Calculated properties

At the r²SCAN (VASP) level, interstitial Li at the intrinsic stacking fault on (111) in carbon (C) (space group #227) (q = +1, with respect to the lowest-energy site in the bulk) (remark: not checked against measurements) shows a relative energy of the site adjacent to 6 carbon atoms at a distance of 1.0 Å from the middle of the fault of -1.038 eV, a relative energy of the site adjacent to 4 carbon atoms at a distance of 2.9 Å from the middle of the fault of -0.016 eV, a relative energy of the site adjacent to 4 carbon atoms at a distance of 3.4 Å from the middle of the fault of -0.009 eV and a relative energy of the site adjacent to 4 carbon atoms at a distance of 4.9 Å from the middle of the fault of -0.002 eV.
At the HSE06 on r²SCAN geometries (VASP) level, C on As's site at the coherent twin boundary on (111) in BAs (space group F-43m) (a rotation twin, charge -1, relative to its site in the bulk on the polar fault's lower-energy side) (remark: not checked against measurements; uncertain by about 0.005 eV from the potential step across the fault) shows a segregation energy in a hexagonally stacked layer 1.1 Å from the fault centre towards the cation face of 0.098 eV, a segregation energy E$_{seg}$ (negative if favorable) in locally cubic stacking, 1.7 Å from the fault center on the anion-face side of 0.030 eV and a site energy at 3.8 Å from the fault center toward the cation face (cubic stacking) of 0.013 eV.
According to DFT-PBEsol, the solute Si on the (111) surface of iridium (Ir) (space group #225) (with respect to substitutional Si on a mid-terrace top-layer Ir site, unreconstructed stepped (332) surface with 12.5 Å wide terraces separated by close-packed, {111}-microfaceted B steps, one Si every 8.1 Å along the step direction) (remark: not checked against measurements) has a site energy of the solute embedded in the step edge in place of one iridium atom of -0.86 eV, an energy of the adatom site at the step, with the extra Ir atom at its bulk chemical potential of -0.75 eV and a site energy of the solute adsorbed on the terrace, with a bulk reservoir for the extra iridium atom of -0.04 eV.
According to PBEsol on rescaled r²SCAN geometries (VASP), C on B's site at the coherent twin boundary on (111) in BP (space group F-43m) (a rotation twin, charge +1, relative to its site in the bulk on the polar fault's lower-energy side) (remark: not checked against measurements; uncertain by about 0.005 eV from the potential step across the fault) has an E$_{site}$ (hexagonal stacking, 1.0 Å from the fault midplane toward the anion face) of 0.041 eV, a site energy at 1.6 Å from the fault center toward the cation face (cubic stacking) of 0.082 eV and a segregation energy E$_{seg}$ (negative if favorable) in locally cubic stacking, 3.6 Å from the fault center on the anion-face side of 0.014 eV.
According to HSE06 on r²SCAN geometries (VASP), Bi on N's site at the intrinsic stacking fault on (111) in aluminum nitride (AlN) (space group #216) (charge q = 0, vs. the same site in the bulk crystal) (remark: not checked against measurements) has an E$_{site}$ (hexagonal stacking, 0.3 Å from the fault midplane toward the anion face) of 0.359 eV, a segregation energy in a hexagonally stacked layer 2.2 Å from the fault centre towards the cation face of 0.081 eV and a site energy at 4.7 Å from the fault center toward the cation face (cubic stacking) of -0.165 eV.